Calculated properties

F_i in t-zirconia was studied in r2SCAN, where its Q_Bader(F), q = +3 equals -0.78 e, its Q_Bader(F), q = +1 equals -0.79 e and its Q_Bader(F), q = -1 equals -0.81 e.
F_i in quartz-type germanium dioxide was studied in r2SCAN (remark: the guest may have taken a host atom's site; this charge state isn't settled), where its Q_Bader(F), q = +3 equals -0.73 e.
Within r2SCAN, F_C in 4H-silicon carbide in #186 (substitutional site 2b, coordination number 4 with Si ligands, mean bond length at the site 1.88 Å) is found to have a Q_Bader(F), q = +3 of -0.91 e, a Q_Bader(F), q = +2 of -0.97 e, a Q_Bader(F), q = +1 of -1.00 e, a Q_Bader(F), q = 0 of -0.96 e and a Q_Bader(F), q = -1 of -0.95 e.